{"formula": "SrMg2PtIn", "sg": "I4mm", "case": "(100) surface plane, 6.6 Å film", "xc": "SOGGA", "work function Φ [eV]": 3.36}
{"formula": "Np (neptunium)", "sg": "Pnma", "case": "(001) surface plane, 8.3 Å film", "xc": "LDA+SOC", "work function Φ [eV]": 3.20}
{"formula": "Mg5In4Al", "sg": "P4/mmm", "case": "(110) surface, 4.5 Å film", "xc": "PBEsol", "work function Φ [eV]": 3.82}
{"formula": "CaYTeSe", "sg": "R3m", "case": "(11-20) surface plane, 8.4 Å film", "xc": "r2SCAN", "work function Φ [eV]": 2.74}
{"formula": "V8Co", "sg": "I4/mmm", "case": "(110) surface plane, 6.2 Å film", "xc": "LDA", "work function Φ [eV]": 5.25}
{"formula": "Mo2CoB2", "case": "(100) surface slab, about 11 Å thick", "xc": "mBEEF", "work function Φ [eV]": 4.45}
{"formula": "ScNiP", "sg": "Pnma", "case": "(010) surface plane, 5.6 Å film", "xc": "AM05", "work function Φ [eV]": 3.68}
{"formula": "PtAg", "sg": "R-3m", "case": "(10-11) surface plane, 9.6 Å film", "xc": "PBEsol", "work function Φ [eV]": 4.91}
{"formula": "RhPd", "case": "(0001) film, about 9 Å thick ({0001} on the underlying hexagonal axes), with Ni for the outermost Pd", "xc": "HSE06", "remark": "doubtful", "work function Φ [eV]": 3.91}
{"formula": "Zr2Si (dizirconium silicide)", "sg": "P-62m", "case": "(10-10) surface plane, 12.7 Å film", "xc": "HSE06", "work function Φ [eV]": 3.55}
{"formula": "La2SnSe", "case": "(010) film, about 12 Å thick (on the ordered crystal's own axes)", "xc": "MGGAC", "work function Φ [eV]": 2.68}
{"formula": "Ru2PtNi", "sg": "R3m", "case": "(11-20) surface, 6.7 Å film", "xc": "r2SCAN", "work function Φ [eV]": 4.64}
{"formula": "Bi3SeS3", "sg": "P21/m", "case": "(010) surface, 3.8 Å film", "xc": "rev-vdW-DF2", "work function Φ [eV]": 4.68}
{"formula": "Fe5Ge", "sg": "P-3m1", "case": "(11-20) surface plane, 6.0 Å film", "xc": "HSE06", "work function Φ [eV]": 4.61}
{"formula": "Y2GaSi2", "sg": "Immm", "case": "(100) surface plane, 8.0 Å film", "xc": "HISS", "work function Φ [eV]": 3.61}
{"formula": "Zr3Se4", "sg": "C2/m", "case": "(110) surface plane, 10.4 Å film", "xc": "vdW-DF3-opt2", "work function Φ [eV]": 4.42}
{"formula": "Rh4Co", "sg": "I4/m", "case": "(110) surface plane, 4.2 Å film", "xc": "EV93", "work function Φ [eV]": 3.96}
{"formula": "MgHfZrAg", "sg": "P4mm", "case": "(110) surface plane, 6.7 Å film", "xc": "r2SCAN", "work function Φ [eV]": 3.69}
{"formula": "MnCo2Se6", "sg": "C2/m", "case": "sheet, 2 layers", "xc": "MS-B86bl", "work function Φ [eV]": 5.40}
{"formula": "InAlAsSb", "sg": "Pmmn", "case": "(100) surface, 22.5 Å film", "xc": "LDA", "work function Φ [eV]": 4.32}
{"formula": "YAuBi2", "case": "(101) surface slab, about 8 Å thick ({112} on the underlying tetragonal axes), with Sb for the outermost Bi", "xc": "PBEsol", "work function Φ [eV]": 4.26}
{"formula": "MnAuAg", "sg": "I4mm", "case": "(110) surface plane, 9.4 Å film", "xc": "LDA", "work function Φ [eV]": 4.77}
{"formula": "Rh2CuAl", "sg": "Fm-3m", "case": "(110) surface, 8.3 Å film", "xc": "PBEsol", "work function Φ [eV]": 4.98}
{"formula": "La6Ag2Zn", "sg": "P-3m1", "case": "(10-10) surface plane, 14.1 Å film", "xc": "r2SCAN", "work function Φ [eV]": 2.76}
{"formula": "Mg2Ga", "sg": "P63/mmc", "case": "(0001) surface plane, 21.6 Å film", "xc": "MS2", "work function Φ [eV]": 3.72}
{"formula": "NbGeTe4", "sg": "Cmc21", "case": "ultrathin sheet, 2 layers", "xc": "HSE06+D3(BJ)", "work function Φ [eV]": 4.66}
{"formula": "Pt3O4 (platinum(II,IV) oxide)", "sg": "Pm-3n", "case": "(111) surface plane, 8.1 Å film", "xc": "PBEsol", "work function Φ [eV]": 5.48}
{"formula": "U2Co2Sn", "sg": "P4/mbm", "case": "(100) surface, 10.8 Å film", "xc": "LDA", "work function Φ [eV]": 3.50}
{"formula": "Ti4Fe5Al", "sg": "P4/mmm", "case": "(110) surface plane, 8.2 Å film", "xc": "PBEsol", "work function Φ [eV]": 4.62}
{"formula": "Ir6Al2B", "case": "(111) surface slab, about 9 Å thick (on the ordered crystal's own axes), with Ga for the outermost Al", "xc": "HSEsol", "work function Φ [eV]": 5.35}
{"formula": "HfCu4Zn4", "sg": "I4/mmm", "case": "(100) surface plane, 16.8 Å film", "xc": "HSE06", "work function Φ [eV]": 4.60}
{"formula": "CaNiCN", "sg": "P4/nmm", "case": "(100) surface, 5.1 Å film", "xc": "r2SCAN+rVV10", "work function Φ [eV]": 3.11}